Simulation summary

r²SCAN+U predicts that Ca₂Ni₉O₁₃ (No. 12) has a magnetisation of 0.50 T and a spin polarisation at Fermi level of 99 %. r²SCAN+rVV10 gives C₁₃H₁₃CuKN₂O₃S (No. 2) a magnetisation of 0.034 T.